| Compound | Case | Functional | Remark | Result |
|---|---|---|---|---|
| polar Pca2₁ HfO2 with cation-site fractions of 3.12% In and 3.12% Ta | 0 GPa, Hf30InTaO64 quasirandom supercell, single configuration | HSE06 | not checked against measurements | mean optical dielectric constant 4.44 |
| amorphous SiO2 surface with an OH density of 4.1 nm⁻² | tetrakis(tert-butoxo)hafnium adsorbed on a full inhibitor layer of butylphosphonic acid (bound by BuPO3H2 + OH* → PC4H10O3* + H2O; 3.4 per nm²), 1.45 nm² periodic slab model | ωB97M-V//r2SCAN+rVV10 | not checked against measurements; crowded by its periodic images; one patch of a glass that a learned potential made; the slab has a lower form | molecular E_ads, negative for exothermic adsorption -1.18 eV |
| Nd-substituted wurtzite AlN (4.17% cation-site substitution) | 0 GPa, Al46Nd2N48 quasirandom supercell, single configuration | r2SCAN+rVV10 | - | mean Bader net atomic charge on aluminum 2.50 e; mean Bader net atomic charge on neodymium 1.85 e; mean Bader net atomic charge on nitrogen -2.47 e |
| dissociation of adsorbed AlBr2Cl into AlBrCl* and Br* on Al-terminated Al3Ta(110) | - | harmonic transition-state theory on r2SCAN+rVV10//rev-vdW-DF2 | the same calculation in rev-vdW-DF2 missed its lab check on barriers | 200 °C forward rate constant, log10(k/s⁻¹) 7.3; 300 °C forward rate constant, log10(k/s⁻¹) 8.3; 400 °C forward rate constant, log10(k/s⁻¹) 9.0; log10 of the backward rate constant in site⁻¹ s⁻¹ at 300 °C and unit coverages 11.4; base-10 logarithm of the reactive sticking coefficient at 300 °C 0.0 |